First-principles data

compound & space group & system & functional & remark & result \\
\hline
Cd$_2$Hg$_2$SSe$_3$ & R3m, no. 160 & point defect P$_\text{Se}$ (next to 3 Cd and 1 Hg), 1 in every 12 substituted & optB88-vdW & doubtful: it includes the strain energy of another functional's geometry & energy of substitution 1.6 eV \\
BaAg$_2$BSe$_4$ & I-42m, no. 121 & point defect Al$_\text{B}$, 1 in every 4 substituted & v2-sregTM & - & electronic density of states near the Fermi level (within about 0.4 eV) 0.348 states/eV per atom \\